DFT results

compound  space group  case  theory  remark  enthalpy of formation [eV atom⁻¹]
Lu3TaO7  Cmcm  -  MACE-MPA-0 (machine-learned potential)  -  -3.59
Sr2ZrSnO6  I4/m  -  PBE  -  -2.78
ordered GaAs0.8Sb0.2  R3m  -  PBE  -  -0.29
Zr4TaNbW2C8  P-1  -  rSCAN  doubtful: it includes the strain energy of another functional's geometry  -0.72
Li2La2Ge3  Cmcm  -  LAK  -  -0.73
CdZnSiS4  Imma  -  PET-MAD-S 1.6+D3(BJ) (machine-learned potential)  -  -0.73
TiSnSe4  P2/m  two-dimensional structure, layer count 1  PBE+D3(BJ)  -  -0.57
In5GaSb5As  Cm  -  AM05  -  -0.10
Ba2TiSnO6  P4/mmm  -  PBE  -  -2.66
B6P5As  Cm  -  r2SCAN  -  -0.42
Na2MnCl4  Pbam  -  PBE  -  -1.52
HfSnGeSiO8  C2  -  MACE-MPA-0 (machine-learned potential)  -  -2.42